NaAlAsH in P63mc (at 3 GPa) was studied in r²SCAN, where its a-axis length equals 3.932 angstrom, its c equals 10.33 angstrom, its D_calc equals 3.024 g/cm^3, its mean nearest-neighbour distance equals 2.021 angstrom, its shortest Al nearest-neighbour distance equals 1.642 angstrom and its first-shell Al bond distance (max.) equals 1.642 angstrom.